Calculated properties

We ran DFT-HSE06 on a C dangling bond (backed by three C, a C on a Si site of the top layer) with Sb in place of the C near the interface of SiO2 on the polar faces of 4H-SiC (model 4) (interface 1 (SiO₂ on the silicon face, (0001), of 4H-SiC), 1.1 Å into the 4H-SiC) (remark: one site in one model; one charge is only metastable; this method missed its lab check) and found that its position of the +2/+1 charge transition level relative to the valence-band maximum of 4H-SiC is -0.82 eV and its position of the +1/0 charge transition level relative to the valence-band maximum of 4H-SiC is -0.03 eV.